Task: estimate the rVV10 result for monoclinic HfWV2O8 in P2.
Answer: magnetic moment per atom 0.33 μB/atom